Computed values

Formula, Case, Theory, Remark, Result
N on O's site near the interface of amorphous Al2O3 on amorphous InGaZnO4, "5.2 Å into the amorphous Al2O3 from interface 2, at a site bonded to 3 Al", HSE06 hybrid DFT, one site in one model; this method missed its lab check, defect level (0/-1) above E_V of a-InGaZnO4 2.60 eV; energy from the 0/-1 transition level up to the amorphous InGaZnO4 CBM 0.03 eV; defect level (0/-1) above E_V of a-Al2O3 2.28 eV; energy from the 0/-1 transition level up to the amorphous Al2O3 CBM 3.16 eV
C_O with added H near the a-HfO2/a-InGaZnO4 interface, 6.7 Å into the amorphous InGaZnO4 from interface 1, HISS, one site in one model; a metastable level in HSE06; the same calculation in HSE06 missed its lab check, defect level (0/-1) above E_V of a-InGaZnO4 2.50 eV
N-on-O substitutional defect near the amorphous SiO2/amorphous InGaZnO4 heterointerface, 1.3 Å into the amorphous InGaZnO4 from interface 1, r2SCAN meta-GGA, one site in one model; a metastable level in HSE06; the glass itself may hold the carrier; the same calculation in HSE06 missed its lab check, defect level (+1/0) above E_V of a-InGaZnO4 0.33 eV